When BiKrF7 (P21/c) is calculated with r2SCAN+rVV10, the hole mass (along b) is 9.3 m_e and the hole mass (at 24° from [10−1]) is 14 m_e.
When GdYBiO2 (I4mm) is calculated with DFT (r2SCAN), the net moment is 0.00 μB per atom.
We ran DFT (r2SCAN) on NaYb2OsO6 (Pmn21) and found that its site moments (Yb) is -0.80 μB and its site moments (Os) is 1.22 μB.
We ran DFT (r2SCAN) on LaCoGa4 (Pmma) and found that its mean Bader basin volume (La) is 22.3 Å³, its mean Bader basin volume (Co) is 14.4 Å³ and its mean Bader basin volume (Ga) is 17.6 Å³.